Calculated properties

Within rev-vdW-DF2, CHNCH/CoSi2(111) (Si-terminated) is found to have a closest C(ads)–Si(surf) contact of 1.91 angstrom, a closest C(ads)–Co(surf) contact of 2.10 angstrom, an internal C-H bond length of the adsorbate of 1.10 angstrom and a length of the longest C-N bond within the adsorbed species of 1.37 angstrom.
CH3CHCH2 on tetragonal MoSi2(112) with Si termination was studied in rev-vdW-DF2, where its closest C(ads)–Si(surf) contact equals 1.92 angstrom, its length of the longest C-H bond within the adsorbed species equals 1.11 angstrom and its maximum C-C bond length within the adsorbate equals 1.54 angstrom.